First-principles data

PBEsol on HSE06 geometries gives a magnesium-for-aluminum substitution adjacent to a fluorine-for-oxygen substitution (MgAl–FO) in θ-aluminum(III) oxide (C2/m, monoclinic) (charge -1, spin 1/2, on the O site with 3 Al at a mean 1.83 Å and the Al site with 6 O at a mean 1.93 Å, about C1 symmetry, nucleus: Mg with 5 O at 1.97 to 2.16 Å and 1 F at 2.14 Å, part of the defect, 3.23 Å from the atom with the most spin) (remark: this charge is never the stable one) an e²qQ/h for ²⁵Mg of 10.8 MHz and a net spin within the atom's Voronoi cell of 0.022 electrons. HSE06 gives Ga on Mg's site next to N on O's site in MgO (Fm-3m) (charge -1, spin 1/2, about C4v symmetry, nucleus: Mg with 6 O at 1.97 to 2.12 Å, 4.46 Å from the atom with the most spin) (remark: this charge is never the stable one) an e²qQ/h for ²⁵Mg of -8.46 MHz, a nuclear quadrupole coupling asymmetry η of 0.00, a net spin within the atom's Voronoi cell of 0.011 electrons, a PAW-sphere s spin population of the atom of 0.004 electrons, a p contribution to the site's PAW-sphere spin magnetisation of 0.002 electrons and a N_d↑ − N_d↓ in the atom's PAW sphere of 0.001 electrons.